{"compound": "(110)-oriented Hf2FeIn surface", "space_group": "No. 123", "system": "film 10.7 angstroms in thickness", "method": "HISS", "density of electronic states g(E) within roughly 0.2 eV on either side of the Fermi level [states/eV per atom]": 0.467}
{"compound": "(100)-oriented Mg2LaInSi surface", "space_group": "No. 107", "system": "film 8.8 angstroms in thickness", "method": "r²SCAN", "density of electronic states g(E) within roughly 0.2 eV on either side of the Fermi level [states/eV per atom]": 0.689}
{"compound": "YbPt3", "space_group": "Pm-3m", "system": "(111) surface, 7.0 Å film", "method": "HSE", "remark": "doubtful", "density of electronic states g(E) within roughly 0.2 eV on either side of the Fermi level [states/eV per atom]": 0.885}
{"compound": "(100)-oriented CaPt2Ga2 surface", "space_group": "No. 129", "system": "film 8.2 angstroms in thickness", "method": "r²SCAN", "density of electronic states g(E) within roughly 0.2 eV on either side of the Fermi level [states/eV per atom]": 0.428}
{"compound": "Sc5Bi4Te", "space_group": "No. 87", "method": "r²SCAN", "density of electronic states g(E) within roughly 0.2 eV on either side of the Fermi level [states/eV per atom]": 0.307}
{"compound": "LaRhP", "space_group": "I41md", "method": "optB88-vdW", "density of electronic states g(E) within roughly 0.2 eV on either side of the Fermi level [states/eV per atom]": 0.568}
{"compound": "ZrVGe", "space_group": "No. 139", "method": "mBEEF", "density of electronic states g(E) within roughly 0.2 eV on either side of the Fermi level [states/eV per atom]": 0.527}
{"compound": "CaIr4Si2", "space_group": "P42/mnm", "system": "(001) surface, 7.6 Å film", "method": "HSE", "density of electronic states g(E) within roughly 0.2 eV on either side of the Fermi level [states/eV per atom]": 0.484}